Simulation summary

formula & space group & case & theory & WF [eV] \\
\hline
Cu3As & P63/mmc & (10-10) surface & r2SCAN & 4.85 \\
Mg3Au6In & P21/m & (10-1) surface & PBEsol & 4.61 \\
Sr13Ir2 intermetallic & P-1 & (111) surface plane & r2SCAN & 2.48 \\
PbSe2 (lead diselenide) & I4/mcm & (112) surface plane & PBEsol & 4.39 \\
Lu2IrIn intermetallic & Fm-3m & (331) surface plane & r2SCAN & 3.80 \\
SrIrP & P213 & (201) surface & r2SCAN & 3.50 \\
ErWC2 (erbium tungsten carbide) & Pnma & (101) surface plane & r2SCAN & 2.76 \\
Ba2PtSb2 & C2/m & (112) surface & r2SCAN+rVV10 & 3.63 \\
MgPdAl intermetallic & Imma & (112) surface plane & r2SCAN & 4.23 \\
Cu2ZrTe3 & C2/m & (40-1) surface & PBEsol & 4.40 \\
CaCu2Al intermetallic & R-3m & (01-15) surface plane & r2SCAN & 3.07 \\
BeHf6N4 (beryllium hafnium nitride) & C2/m & (131) surface plane & r2SCAN & 3.41 \\
LiLaBi2 intermetallic & P4/nmm & (103) surface plane & r2SCAN+rVV10 & 3.95 \\
Ni5IrGa2 intermetallic & Pbam & (021) surface plane & r2SCAN & 4.64 \\
Ta3Te2 (tantalum telluride) & I4/mmm & (001) surface plane & r2SCAN+rVV10 & 3.77 \\
MnFe intermetallic & Pmma & (001) surface plane & r2SCAN & 4.06 \\
Ta4W intermetallic & I4/m & (310) surface plane & r2SCAN & 4.85 \\
PrRhIn2 & Cmcm & (010) surface & r2SCAN & 3.15 \\
AgTe2 (silver telluride) & C2/m & (101) surface plane & r2SCAN+rVV10 & 4.73 \\
TiAuGa2 intermetallic & P4/mmm & (111) surface plane & r2SCAN & 4.43 \\
Hf2In intermetallic & I4/mcm & (101) surface plane & r2SCAN & 4.00 \\
ScTiSb (scandium titanium antimonide) & P4/nmm & (001) surface plane & r2SCAN & 2.78 \\
CaAg5In & Pnma & (011) surface & r2SCAN & 3.79 \\
Ag8Al3 intermetallic & C2/m & (113) surface plane & r2SCAN & 4.64 \\
LaPt2Si2 (lanthanum platinum silicide) & P4/nmm & (201) surface plane & r2SCAN+rVV10 & 3.44 \\
CrGe (chromium monogermanide) & P2_13 & (210) surface plane & r2SCAN & 4.54 \\
Nb3Ru5B2 & P4/mbm & (311) surface & r2SCAN & 4.39 \\
YRh5 & P6/mmm & (11-21) surface & r2SCAN & 4.51 \\
La3MgN (lanthanum magnesium nitride) & Pm-3m & (210) surface plane & r2SCAN & 2.61 \\
Zr10In3Sb3 (zirconium indium antimonide) & P-62m & (10-10) surface plane & r2SCAN & 4.19 \\
Zr5Sb3Se & P63/mcm & (10-11) surface & r2SCAN & 3.78 \\
Y2Si (yttrium silicide) & Cmcm & (011) surface plane & r2SCAN & 3.39 \\